Computed values

| compound | space group | case | method | remark | formation energy [eV per atom] |
|---|---|---|---|---|---|
| tetragonal BaWNiAs₂ | No. 119 | - | DFT (r2SCAN) | doubtful: it includes the strain energy of another functional's geometry | -0.55 |
| trigonal IrTeF | No. 156 | - | r2SCAN+D3(BJ) | doubtful: two programs disagree under rev-vdW-DF2 | -0.75 |
| cubic Co₂LiGe | No. 225 | - | RPA@PBEsol | doubtful: it includes the strain energy of another functional's geometry | -0.16 |
| rhombohedral NbMoS₄ | No. 166 | (1,1) superlattice | r2SCAN+D3(BJ) | - | -0.98 |